* TaNbMo2O11 [R3m]: HSE06 calculated band gap 3.74 eV
* ordered Sc0.5In0.5N [R-3m], -1% (0001) biaxial strain: HSE06 calculated band gap 2.08 eV
* MgCd5Se3Te3 [P3m1], uniaxial [0001] strain of -1%: HSE06@PBE calculated band gap 1.09 eV
* SnGeSi2O8 [Pm], +1% biaxial strain in the (001) plane: HSE06@PBE calculated band gap 4.08 eV